{"formula": "Mo3VSe3Te5", "sg": "P3m1", "case": "Al substituting for Mo (site 2 of 3), 1 in 9", "xc": "optB88-vdW", "electronic DOS in a window of about ±0.4 eV centered on the Fermi energy [states/eV per atom]": 0.420, "spin polarization around the Fermi energy [%]": -3.68, "net spin magnetic moment per cell [Bohr magnetons]": 2.814, "maximum local spin moment [Bohr magnetons]": 1.147}
{"formula": "Fe3Pt13", "sg": "Amm2, no. 38", "xc": "DFT-PBEsol", "cell parameter a [angstrom]": 5.451, "unit-cell parameter b [angstrom]": 9.054, "unit cell dimension c [angstrom]": 9.455}
{"formula": "GaAl5PAs5", "sg": "Pmm2, no. 25", "case": "neutral aluminum-on-arsenic antisite (Al_As) (site 5 of 5), calculated in a cell of 24 atoms", "xc": "DD-PBE0", "remark": "doubtful: a hybrid seldom loses a moment, so this one has probably kept a false state from its start", "calculated largest energy gap near the Fermi level [eV]": 0.577, "calculated highest occupied to lowest unoccupied eigenvalue gap [eV]": 0.000, "net spin magnetic moment per cell [Bohr magnetons]": 0.000, "maximum local spin moment [Bohr magnetons]": 0.000}
{"formula": "Sr2MgPt2Sn3", "sg": "Cm", "xc": "WC", "electronic DOS in a window of about ±0.4 eV centered on the Fermi energy [states/eV per atom]": 0.382}